DFT results

Task: estimate the DFT (PBEsol) result for Cu₂MnAl Heusler alloy.
Answer: formation energy -0.1 eV per atom

Q: What does r²SCAN+D4 give for C3H3S2Br [Fmm2]?
A: The formation energy is 0.0 eV per atom.

Task: estimate the r²SCAN+rVV10 result for Be2HCl3 [P-31m].
Answer: formation energy -1.3 eV per atom

Task: estimate the DFT (r2SCAN) result for OsO₂(OH)₂ [P2₁/c].
Answer: formation energy -1.0 eV per atom

Q: What does r²SCAN+D4 give for P2S19 [R3]?
A: The formation energy is 0.0 eV per atom.

Q: What does DFT (r2SCAN) give for SrNi₃Pd₂Sb₃ [Cmcm]?
A: The formation energy is -0.5 eV per atom.

Task: estimate the DFT (PBE) result for LiMnTe₂ [P3m1].
Answer: formation energy -0.3 eV per atom

Q: What does DFT (PBE) give for LiMn₆Bi₆ [P6̄2m]?
A: The formation energy is 0.2 eV per atom.